PdPtB (Fdd2) by DFT-HSE06 (remark: doubtful: it includes the strain energy of another functional's geometry) -> ΔE relative to the Pmn21 configuration -14.13 meV atom⁻¹
Fe2InSi (P4/mmm, #123) by r²SCAN-L -> magnetization M 0.48 Bohr magnetons per atom